Task: estimate the HLE17 result for SrPb2SnTe3S in Pm (+2% uniaxial strain along [100], other dimensions held) (remark: doubtful).
Answer: hole eff. mass (directional harmonic avg.) 0.235 m_0

Task: estimate the rSCAN result for PdPtSe2O6 in P-1 (-1% uniaxial strain along [001]).
Answer: hole eff. mass (directional harmonic avg.) 2.377 m_0

Task: estimate the optB88-vdW result for monoclinic C2H4N4 in P21/c (at 0.5 GPa).
Answer: hole eff. mass (directional harmonic avg.) 5.053 m_0

Q: What does SCAN+rVV10 give for orthorhombic CO2 in Pbcn (remark: doubtful)?
A: The hole eff. mass (directional harmonic avg.) is 3.668 m_0.